Q: What does harmonic transition-state theory on rev-vdW-DF2 give for the reaction (CH3)2NNH2* → N(CH3)2* + NH2* on Mo(110) precovered with 1.7 C6H6 per nm² (1.75 nm² cell) (remark: this method missed its lab check on clean surfaces' barriers; may be too fast, as any rise to the separated fragments isn't counted)?
A: The log10 k_f(200 °C) in s⁻¹ is 11.5, the log10 k_f(300 °C) in s⁻¹ is 11.9 and the log10 k_f(400 °C) in s⁻¹ is 12.1.

Task: estimate the harmonic transition-state theory on rev-vdW-DF2 result for the reaction IrCp(CO)2* + H* → Ir(CO)2* + CpH* on Ir(211) precovered with 5.5 H per nm² (1.82 nm² cell) (remark: this method missed its lab check on clean surfaces' barriers; an adsorbate's ring lies on the surface, and has nearly left its metal; the barrier may be too low, as DFT didn't follow the whole path; only an estimate, as no saddle converged; may be too fast, as any rise to the separated fragments isn't counted).
Answer: common logarithm of the rate constant of the forward reaction in s⁻¹ per site, at 200 °C and unit coverages 3.0, common logarithm of the rate constant of the forward reaction in s⁻¹ per site, at 300 °C and unit coverages 4.9 and common logarithm of the rate constant of the forward reaction in s⁻¹ per site, at 400 °C and unit coverages 6.2

Task: estimate the harmonic transition-state theory on optB88-vdW//rev-vdW-DF2 result for the reaction Hf(MeCp)2(NH3)* → Hf(MeCp)(NH3)* + (MeCp)* on Hf/N-terminated HfN(100) (remark: the same calculation in rev-vdW-DF2 missed its lab check on barriers).
Answer: log10 k_f(200 °C) in s⁻¹ 8.3, log10 k_f(300 °C) in s⁻¹ 9.4, log10 k_f(400 °C) in s⁻¹ 10.2 and log10 k_b (s⁻¹ per site, unit coverages) at 300 °C 1.0

Q: What does harmonic transition-state theory on RPBE//rev-vdW-DF2 give for CH3OH* → CH3O* + H* on Ru(0001) precovered with 1.3 dmbd nm⁻² (1.59 nm² cell, dmbd: 2,3-dimethylbutadiene)?
A: The log10 k_f(200 °C) in s⁻¹ is 6.8, the log10 k_f(300 °C) in s⁻¹ is 7.9, the log10 k_f(400 °C) in s⁻¹ is 8.6 and the log10 k_b (s⁻¹ per site, unit coverages) at 300 °C is 3.0.

Task: estimate the harmonic transition-state theory on RPBE//rev-vdW-DF2 result for the reaction C2H5* → CH3CH* + H* on Si/Ti-terminated C54-TiSi2(131) (axes a < b < c).
Answer: log10 k_f(200 °C) in s⁻¹ 4.8, log10 k_f(300 °C) in s⁻¹ 6.2, log10 k_f(400 °C) in s⁻¹ 7.2 and log10 k_b (s⁻¹ per site, unit coverages) at 300 °C 6.2

Q: What does harmonic transition-state theory on RPBE//rev-vdW-DF2 give for H2O2* + Cl* → OOH* + HCl* on Rh(111) predosed to 6.0 Cl per nm² (1.01 nm² cell) (remark: an adsorbed state may be short-lived; only an estimate, as no saddle converged)?
A: The common logarithm of the rate constant of the forward reaction in s⁻¹ per site, at 200 °C and unit coverages is 0.7, the common logarithm of the rate constant of the forward reaction in s⁻¹ per site, at 300 °C and unit coverages is 2.6, the common logarithm of the rate constant of the forward reaction in s⁻¹ per site, at 400 °C and unit coverages is 3.9 and the log10 k_b (s⁻¹ per site, unit coverages) at 300 °C is 10.6.

Task: estimate the harmonic transition-state theory on RPBE//rev-vdW-DF2 result for the reaction Al(CH3CH(CH2)CH3)2(N(CH3)2)* → Al(CH3CH(CH2)CH3)(N(CH3)2)* + CH3CH(CH2)CH3* on Al-terminated D023-ZrAl3(110) (remark: no saddle was found on the path).
Answer: log10 k_f(200 °C) in s⁻¹ 9.8, log10 k_f(300 °C) in s⁻¹ 10.4, log10 k_f(400 °C) in s⁻¹ 10.8, log10 k_b (s⁻¹ per site, unit coverages) at 300 °C 4.5 and reactive sticking coefficient at 300 °C (log10) -6.2

Task: estimate the harmonic transition-state theory on optB88-vdW//rev-vdW-DF2 result for the elementary step HI(ads) + O(ads) → OH(ads) + I(ads) on Mo/Si-terminated tetragonal MoSi2(110) (remark: the same calculation in rev-vdW-DF2 missed its lab check on barriers).
Answer: common logarithm of the rate constant of the forward reaction in s⁻¹ per site, at 200 °C and unit coverages 12.6, common logarithm of the rate constant of the forward reaction in s⁻¹ per site, at 300 °C and unit coverages 12.5, common logarithm of the rate constant of the forward reaction in s⁻¹ per site, at 400 °C and unit coverages 12.4 and log10 k_b (s⁻¹ per site, unit coverages) at 300 °C 7.0